DFT results

formula  symmetry  system  functional  remark  result  experiment
β-Si3N4  P63/m  Si on N's site, site 2c at 1/3 2/3 0.25  r²SCAN with HSE06 band edges  further charges may be stable  transition level above valence band (+3/+2) 0.26 eV  -
MoSeS  P-6m2  Mn on Mo's site, site 1d at 1/3 2/3 0.5  r²SCAN+rVV10 with HSE06 band edges  -  transition level above valence band (+1/0) 0.39 eV; transition level below conduction band (+1/0) 0.59 eV  -
rhombohedral In2(CN2)3  R-3c  nitrogen self-interstitial  r²SCAN with HSE06 band edges  further charges may be stable  transition level above valence band (+3/+2) 0.42 eV  -
orthorhombic Cu2CdGeTe2Se2  Fmm2  antimony-on-germanium substitution  HSE06  -  transition level above valence band (+1/0) 0.45 eV; transition level below conduction band (+1/0) 0.16 eV  -
skutterudite IrAs3  -  oxygen-on-arsenic substitution  HSE06  -  transition level above valence band (0/-1) 0.06 eV; transition level below conduction band (0/-1) 0.70 eV  -
rhombohedral CdIn4As4S  R3m  sulfur vacancy  HSE06  further charges may be stable  transition level above valence band (+2/0) 0.14 eV; transition level below conduction band (+2/0) 0.33 eV  -
polar orthorhombic ZrO2  -  niobium-on-zirconium substitution  r²SCAN with HSE06 band edges  -  transition level above valence band (+1/0) 4.00 eV; transition level below conduction band (+1/0) 1.49 eV; transition level above valence band (0/-1) 4.36 eV  -
tetragonal Al2CS  P-4m2  magnesium-on-aluminum substitution  HSE06  -  transition level above valence band (+1/0) 0.30 eV; transition level below conduction band (+1/0) 0.88 eV  -
triclinic PtSi3As2  P1  oxygen-on-arsenic substitution, position 1a, x/a = 0.94, y/b = 0.56, z/c = 0.59  HSE06  -  transition level above valence band (+1/0) 0.29 eV; transition level below conduction band (+1/0) 0.47 eV; transition level above valence band (0/-1) 0.69 eV; transition level below conduction band (0/-1) 0.07 eV  -
hexagonal Cs2Ni3S4  P63/mmc  hydrogen at an interstitial site  HSE06  -  transition level above valence band (+1/0) 0.57 eV; transition level below conduction band (+1/0) 1.81 eV; transition level above valence band (0/-1) 1.67 eV; transition level below conduction band (0/-1) 0.71 eV  -
4H-SiC  P63mc  vanadium-on-silicon substitution, position 2a, x/a = 0, y/b = 0, z/c = 0  DD-RSH-CAM  this method failed its lab check on such levels  transition level above valence band (+1/0) 0.97 eV; transition level below conduction band (+1/0) 2.39 eV; transition level above valence band (0/-1) 1.80 eV; transition level below conduction band (0/-1) 1.56 eV  SiC (4H, P63mc): defect level above the valence band 1.4 eV (for V, donor), defect level below the conduction band 1.6 eV (for V, deep donor, substitutional), defect level below the conduction band 0.97 eV (for V, acceptor, substitutional isolated vanadium)
2H-WS2  -  phosphorus-on-tungsten substitution  HSE06  further charges may be stable  transition level above valence band (0/-1) 0.28 eV; transition level below conduction band (0/-1) 1.27 eV  -
2H-MoS2  P63/mmc  interstitial Cr  HSE06  further charges may be stable  transition level above valence band (+2/+1) 0.29 eV; transition level below conduction band (+2/+1) 1.04 eV  -
MgCdO2  Cm  interstitial Cd  r²SCAN with HSE06 band edges  further charges may be stable  transition level above valence band (+2/+1) 2.17 eV; transition level below conduction band (+2/+1) 0.25 eV; transition level above valence band (+1/0) 2.36 eV; transition level below conduction band (+1/0) 0.06 eV  -
rhombohedral LaMg3Bi3  R-3  zirconium-on-lanthanum substitution  HSE06  -  transition level above valence band (+1/0) 0.42 eV; transition level below conduction band (+1/0) 0.63 eV; transition level above valence band (0/-1) 0.89 eV; transition level below conduction band (0/-1) 0.16 eV  -
TaPtGa  F-43m  Ta vacancy  HSE06  -  transition level above valence band (-2/-3) 1.02 eV; transition level below conduction band (-2/-3) 0.61 eV  -
rhombohedral AgBiSe2  -  vanadium-on-bismuth substitution  DD-RSH-CAM  -  transition level above valence band (0/-1) 0.11 eV; transition level below conduction band (0/-1) 0.56 eV  -
trigonal Mg2Al2Se5  P-3m1  magnesium vacancy  HSE06  -  transition level above valence band (0/-1) 0.55 eV; transition level below conduction band (0/-1) 1.59 eV  -
orthorhombic ZnTa2O6  Pbcn  tungsten-on-tantalum substitution, 4c (0, 0.44, 0.25)  DD-RSH-CAM  -  transition level above valence band (0/-1) 4.78 eV; transition level below conduction band (0/-1) 0.97 eV  -
Y2ScN3  P-3m1  N vacancy, site 2d at 1/3 2/3 0.85  HSE06  -  transition level above valence band (+3/+2) 0.24 eV; transition level below conduction band (+3/+2) 0.76 eV  -
Sr2ZnSbP  P21/m  C on P's site  DD-RSH-CAM  -  transition level above valence band (0/-1) 0.47 eV; transition level below conduction band (0/-1) 0.66 eV  -
monoclinic LaAs2  P21/c  tin-on-arsenic substitution, Wyckoff position 4e at (0.28, 0.62, 0.45)  HSE06  -  transition level above valence band (0/-1) 0.15 eV; transition level below conduction band (0/-1) 0.25 eV  -
triclinic SrZr(PO4)2  P-1  strontium self-interstitial  r²SCAN with HSE06 band edges  further charges may be stable  transition level above valence band (+1/0) 5.22 eV; transition level below conduction band (+1/0) 0.87 eV  -
roterbärite (BiCuPdSe3)  -  bismuth self-interstitial  HSE06  -  transition level above valence band (+3/+2) 0.38 eV; transition level below conduction band (+3/+2) 0.63 eV  -